First-principles data

PET-OMat-S (machine-learned potential) gives Hf8Ru3Ni in P4/mmm a lowest optical-branch frequency at the BZ center (negative for an imaginary mode) of 29.79 1/cm.

EAM (force field) gives Ta6Pd7 in R-3m, No. 166 a lowest optical-branch frequency at the BZ center (negative for an imaginary mode) of 46.55 1/cm.

MACE-MPA-0 (machine-learned potential) gives Lu2CN2O2 in P-3m1 a lowest optical-branch frequency at the BZ center (negative for an imaginary mode) of 92.17 1/cm.

PET-OMat-S (machine-learned potential) gives MoPtAgAl in F-43m a lowest optical-branch frequency at the BZ center (negative for an imaginary mode) of 106.0 1/cm.

MACE-MPA-0 (machine-learned potential) gives Mn4Rh4CuIr3Si4 in P-43m, No. 215 a lowest optical-branch frequency at the BZ center (negative for an imaginary mode) of 56.51 1/cm.

PET-OMAD-S (machine-learned potential) gives Ga6AlNSb6 in Imm2 a lowest optical-branch frequency at the BZ center (negative for an imaginary mode) of -140.1 1/cm.

rVV10 predicts that C4H8N10O8 in P-1, No. 2 has a lowest optical-branch frequency at the BZ center (negative for an imaginary mode) of 49.54 1/cm.

DFT (PBEsol) predicts that Na3NO3Se in R3c, No. 161 has a lowest optical-branch frequency at the BZ center (negative for an imaginary mode) of 47.22 1/cm, a mean clamped-ion dielectric constant of 2.854, a zero-frequency electronic refractive index (directional average) of 1.689 and a birefringence (ne − no) of 0.054.